Simulation summary

Formula; Symmetry; Method; Result
CaRh₃; C2/m; DFT-r2SCAN; "average QTAIM charge of Ca 1.37 e; average QTAIM charge of Rh -0.46 e"
half-Heusler BiPdYb; -; r2SCAN+rVV10; "average QTAIM charge of Yb 1.50 e; average QTAIM charge of Pd -0.99 e; average QTAIM charge of Bi -0.50 e"
LaCuAs2; P4/nmm; DFT-r2SCAN; "average QTAIM charge of La 1.59 e; average QTAIM charge of Cu 0.13 e; average QTAIM charge of As -0.86 e"
CoRh₃Zn₂; P4/mmm; DFT-r2SCAN; "average QTAIM charge of Co 0.50 e; average QTAIM charge of Rh -0.46 e; average QTAIM charge of Zn 0.44 e"
Ga₄La₂RhSn₂; I4/mmm; DFT-r2SCAN; "average QTAIM charge of La 1.35 e; average QTAIM charge of Rh -0.79 e; average QTAIM charge of Ga -0.27 e; average QTAIM charge of Sn -0.42 e"
GaNi₂V₂; Cmmm; DFT-r2SCAN; "average QTAIM charge of V 0.87 e; average QTAIM charge of Ni -0.64 e; average QTAIM charge of Ga -0.45 e"
RbFePuS3; P21/m; r2SCAN+rVV10; "average QTAIM charge of Rb 0.83 e; average QTAIM charge of Fe 0.91 e; average QTAIM charge of Pu 1.82 e; average QTAIM charge of S -1.19 e"
C₂Ga₂Nb₃Ti; P3m1; DFT-r2SCAN; "average QTAIM charge of Ti 1.52 e; average QTAIM charge of Nb 1.26 e; average QTAIM charge of Ga -0.74 e; average QTAIM charge of C -1.91 e"
Hf₅Sb₉; P4/n; DFT-r2SCAN; "average QTAIM charge of Hf 1.50 e; average QTAIM charge of Sb -0.83 e"
BaMnF5; P212121; r2SCAN+U; "average QTAIM charge of Ba 1.76 e; average QTAIM charge of Mn 2.03 e; average QTAIM charge of F -0.76 e"
CaSc4Au5; P4/mmm; DFT-r2SCAN; "average QTAIM charge of Ca 1.37 e; average QTAIM charge of Sc 1.66 e; average QTAIM charge of Au -1.61 e"
FrO₈RuS₂; C2/m; DFT-r2SCAN; "average QTAIM charge of Fr 0.95 e; average QTAIM charge of Ru 1.73 e; average QTAIM charge of S 4.06 e; average QTAIM charge of O -1.35 e"